When Sc₂BiSbSe₄Te₂ (Cm, #8) is calculated with PET-OMat-S+D3(BJ) (machine-learned potential) (remark: without LO-TO splitting), the highest phonon wavenumber at q = 0 (without LO–TO splitting) is 246 1/cm.
When an ordered W₀.₅Mo₀.₅Si₂(010) slab (Cmmm, #65) (11.7 Å thick layer) is calculated with DFT (PBEsol), the density of electronic states g(E) within roughly 0.2 eV on either side of the Fermi level is 0.439 states/eV per atom.